Simulation summary

crystal  symmetry  case  theory  remark  result
wurtzite ZnO  P63mc  Li on Zn's site next to N on O's site, charge -1, C3v symmetry, local vibrational mode: the 2nd highest of 4, 2-fold degenerate, in a phonon gap  r2SCAN  its lab check passed, but had no case like this  harmonic wavenumber 339 cm-1; harmonic wavenumber (¹⁵N in place of ¹⁴N at the defect's N) 339 cm-1; harmonic wavenumber (⁶Li in place of ⁷Li at the defect's Li) 343 cm-1
hydroxylated (001) surface of monoclinic HfO<sub>2</sub> with 7.6 bridging OH groups per nm²  -  gain peak (mostly the antisymmetric deformation of CH3 bonded to Si) in the infrared difference spectrum (after less before, reacting groups only, field normal to the surface, 20 cm-1 line width) of the step O-H* + SiMe3(NMe2) → O-SiMe3* + HNMe2, slab model with a cell area of 1.1 nm²  r2SCAN+rVV10  such values missed their lab check in r2SCAN+rVV10; the product may have lower forms  harmonic wavenumber 1465 cm-1
β-Si<sub>3</sub>N<sub>4</sub>(0001) with surface densities of 6.0 nm⁻² for NH<sub>2</sub> and 6.0 nm⁻² for NH  -  band of the N-H stretch of weakly hydrogen-bonded NH2 bonded to Hf and Si (one mode per cell) at the reacting site before the step N-HfCl3* + NH3 → N-HfCl2(NH2)* + HCl (earlier: HfCl4 binds at N-H and loses Cl as HCl), slab model with a cell area of 1.5 nm²  PBEsol  such values missed their lab check in r2SCAN+rVV10  harmonic wavenumber 3163 cm-1
otherwise H-covered Si(111)  -  band of the bend of SiH bonded to three Si (2 modes per cell) at the reacting site after the step PH3(g) → PH2* + H* (at two neighbouring top atoms (bare Si and bare Si)), 1.2 nm² cell  rev-vdW-DF2  the product may have lower forms  harmonic wavenumber (intensity-weighted mean) 603 cm-1
4H-SiC  P63mc  interstitial N next to interstitial N, 4H polytype, charge -2, Cs symmetry, local vibrational mode: the 3rd highest of 6 found about its light atoms, shared by the defect's N and N  RPBE at r2SCAN's lattice  further local modes may be missing  harmonic wavenumber 1023 cm-1
amorphous SiO<sub>2</sub> slab bearing 4.1 OH per square nanometer of surface  -  band of the antisymmetric deformation of CH3 bonded to N (mixed with the umbrella of CH3 bonded to N; 8 modes per cell) at the reacting site after the step O-H* + SiMe2(NMe2)2 → O-SiMe(NMe2)2* + CH4, slab model with a cell area of 1.5 nm²  rev-vdW-DF2  such values missed their lab check in r2SCAN+rVV10; one small patch, and a learned potential made the glass; the product may have lower forms  harmonic wavenumber (intensity-weighted mean) 1446 cm-1
a-Si<sub>2</sub>N<sub>2</sub>O with NH<sub>2</sub>, OH and NH surface densities of 1.7, 3.4 and 3.4 nm⁻²  -  band of the N-H stretch of hydrogen-bonded NH bonded to two Si (the lower in wavenumber of 2 such; one mode per cell), slab model with a cell area of 1.2 nm²  r2SCAN+rVV10  such values missed their lab check in r2SCAN+rVV10; one small patch, and a learned potential made the glass  harmonic wavenumber 3402 cm-1; harmonic wavenumber with D in place of H 2490 cm-1
gaseous AlFBr2⁻  -  doublet, anion of: dibromofluoroaluminium  ωB97X-D3(BJ)  -  harmonic wavenumber (mode 1 of 6 in ascending order) 84 cm-1; harmonic wavenumber (mode 2 of 6 in ascending order) 154 cm-1; harmonic wavenumber (mode 3 of 6 in ascending order) 191 cm-1; harmonic wavenumber (mode 4 of 6 in ascending order) 325 cm-1; harmonic wavenumber (mode 5 of 6 in ascending order) 370 cm-1; harmonic wavenumber (mode 6 of 6 in ascending order) 733 cm-1
α-Al<sub>2</sub>O<sub>3</sub>  -  vacancy-H pair (V<sub>O</sub>–H<sub>i</sub>), charge -3, C1 symmetry, local vibrational mode: the 2nd highest of 3  RPBE at r2SCAN's lattice  -  harmonic wavenumber 1520 cm-1
gaseous RuOBr2  -  name: dibromooxoruthenium  ωB97X-D3(BJ)  a ground state's spin is unsure  harmonic wavenumber (mode 1 of 6 in ascending order) 75 cm-1; harmonic wavenumber (mode 2 of 6 in ascending order) 134 cm-1; harmonic wavenumber (mode 3 of 6 in ascending order) 184 cm-1; harmonic wavenumber (mode 4 of 6 in ascending order) 285 cm-1; harmonic wavenumber (mode 5 of 6 in ascending order) 333 cm-1; harmonic wavenumber (mode 6 of 6 in ascending order) 1088 cm-1
wurtzite GaN  -  N antisite on the Ga site, charge 0, C3v symmetry, local vibrational mode: the 4th highest of 4 found about its light atoms, 2-fold degenerate, in a phonon gap  r2SCAN  its lab check passed, but had no case like this; the structure may be metastable in r2SCAN; further local modes may be missing; may depend on the cell's size and k-points  harmonic wavenumber 368 cm-1; harmonic wavenumber (¹⁵N in place of ¹⁴N at the defect's N) 365 cm-1
hydroxylated bixbyite-type In<sub>2</sub>O<sub>3</sub>(111) (3.4 bridging OH nm⁻²)  -  band of the bend of OH bonded to three In (the higher in wavenumber of 2 such; 3 modes per cell), slab model with a cell area of 1.8 nm²  r2SCAN+rVV10  such values missed their lab check in r2SCAN+rVV10  harmonic wavenumber (intensity-weighted mean) 647 cm-1; harmonic wavenumber with D in place of H 491 cm-1
H-saturated Ge(100)-2×1 (two H per dimer, one on each Ge)  -  band of the Ge-Cl stretch of Cl bonded to Ge (one mode per cell) at the reacting site after the step Ge-H* + HfCl4 → Ge-Cl* + HfHCl3, slab model with a cell area of 1.3 nm²  PBEsol  the product may have lower forms  harmonic wavenumber 371 cm-1
fluorinated rutile TiO2(110), with 5.2 terminal F and 5.2 bridging F per nm²  -  band of the skeletal bend at Ti bonded to two F and four O (mixed with the symmetric Ti-F stretch of F bonded to two Ti; motion of the slab's own bonds; 3 modes per cell), slab model with a cell area of 1.1 nm²  PBEsol  such values missed their lab check in r2SCAN+rVV10; one of several forms of this termination; less sure, as it couples to atoms that were held  harmonic wavenumber (intensity-weighted mean) 530 cm-1
tetragonal HfSiO<sub>4</sub>  I4<sub>1</sub>/amd  N-H pair (N<sub>O</sub>–H<sub>i</sub>), charge +2, C1 symmetry, local vibrational mode: the 2nd highest of 4, a bend or wag of H across its bond to N  HSE06 at r2SCAN's lattice  -  harmonic wavenumber 1461 cm-1
gaseous GaHBr  -  name: bromohydridogallium  ωB97X-D3(BJ)  -  harmonic wavenumber (mode 1 of 3 in ascending order) 301 cm-1; harmonic wavenumber (mode 2 of 3 in ascending order) 527 cm-1; harmonic wavenumber (mode 3 of 3 in ascending order) 1809 cm-1